Computed values

According to DFT-PBEsol, hexagonal ScNiGa (P-62m) (+3% [1-100] uniaxial strain) has a calculated Eg of 0.0 eV.
At the DFT-PBEsol level, monoclinic LaMoO4 (C2/c) shows a calculated Eg of 0.0 eV.
According to evGW0@r²SCAN, monoclinic Ag4Ge2S4TeSe (Cm) (-1% (001) biaxial strain) has a calculated Eg of 1.4 eV.
At the DFT-r2SCAN level, trigonal Mg3Cd3S4Se2 (P3m1) (-3% (0001) biaxial strain) shows a calculated Eg of 1.7 eV.
According to r²SCANh, triclinic La4Sc3InO12 (P-1) has a calculated Eg of 5.6 eV.
At the DFT-PBEsol level, Pd2CuSn4 (C2/m) shows a calculated Eg of 0.0 eV.
At the GW (G0W0 from r²SCAN) level, a sheet of NbSe2Cl2 (-2% uniaxial strain in its plane, at right angles to a shortest lattice vector) shows a calculated Eg of 3.1 eV.
According to DFT-r2SCAN, AgZnF3 (Pm-3m) has a calculated Eg of 2.0 eV.
At the B3LYP level, monoclinic C6H11I3N2O (P2_1/c) shows a calculated Eg of 3.2 eV.
According to LDA+U, TlVBr6 (F-43m) (remark: doubtful: the gap is so narrow that the bands may be crossed or inverted) has a calculated Eg of 0.1 eV.
According to TM, triclinic C6H8B2O4 (P-1) has a calculated Eg of 3.3 eV.
According to DFT-HSE06, cubic VCo (Pm-3m) (+1.5% [111] uniaxial strain) has a calculated Eg of 0.0 eV.